DFT results

Ca8Fe5W3O24 [P-1] by r²SCAN+U → magnetic moment per atom 0.35 Bohr magnetons per atom
Rb2PuBr4F2 [P-1] by r²SCAN+U → magnetic moment per atom 0.44 Bohr magnetons per atom
S5SrU2 [P21/c] by r2SCAN meta-GGA → magnetic moment per atom 0.50 Bohr magnetons per atom
Bi2LaLi4 [P42/mnm] by r2SCAN meta-GGA → magnetic moment per atom 0.11 Bohr magnetons per atom
GeTi3 [Pm-3n] by r2SCAN meta-GGA → magnetic moment per atom 0.41 Bohr magnetons per atom
AlSc4Zr [Cmmm] by r2SCAN meta-GGA → magnetic moment per atom 0.00 Bohr magnetons per atom
Cu6Ni2Pd [P-6m2] by r2SCAN meta-GGA → magnetic moment per atom 0.08 Bohr magnetons per atom
CrFe2O5 [Cmcm] by r²SCAN+U → magnetic moment per atom 0.00 Bohr magnetons per atom
Al5Ba5In [P-6m2] by r2SCAN meta-GGA → magnetic moment per atom 0.08 Bohr magnetons per atom
B4PuW [Pbam] by r2SCAN meta-GGA → magnetic moment per atom 0.00 Bohr magnetons per atom
Ag2F9HgRb3 [P-3m1] by r2SCAN meta-GGA → magnetic moment per atom 0.00 Bohr magnetons per atom
FePd6V2 [Fmmm] by r2SCAN meta-GGA → magnetic moment per atom 0.00 Bohr magnetons per atom
Mg4Pt5V [P4/mmm] by r2SCAN meta-GGA → magnetic moment per atom 0.00 Bohr magnetons per atom
KCr2F12 [P-1] by r²SCAN+U+rVV10 → magnetic moment per atom 0.07 Bohr magnetons per atom
MoNiNpO6 [P-31c] by r²SCAN+U → magnetic moment per atom 0.11 Bohr magnetons per atom
VCoPd6 [P4/mmm] by r2SCAN meta-GGA → magnetic moment per atom 0.00 Bohr magnetons per atom
IrNiTaZn [F-43m] by r2SCAN meta-GGA → magnetic moment per atom 0.00 Bohr magnetons per atom
C10H10Br4MnN2 [C2/c] by r²SCAN+rVV10 → magnetic moment per atom 0.00 Bohr magnetons per atom
Al2MnNi8 [C2/m] by r2SCAN meta-GGA → magnetic moment per atom 0.62 Bohr magnetons per atom
Bi2CoO6Rh [P21/c] by r²SCAN+U → magnetic moment per atom 0.20 Bohr magnetons per atom
Gd2PCl2 [P-3m1] by r²SCAN+rVV10 → magnetic moment per atom 0.00 Bohr magnetons per atom
Al3CeCu2 [P6/mmm] by r2SCAN meta-GGA → magnetic moment per atom 0.17 Bohr magnetons per atom
AcFeN3 [C2/m] by r2SCAN meta-GGA → magnetic moment per atom 0.00 Bohr magnetons per atom
AgFe2Pd8 [C2/m] by r2SCAN meta-GGA → magnetic moment per atom 0.82 Bohr magnetons per atom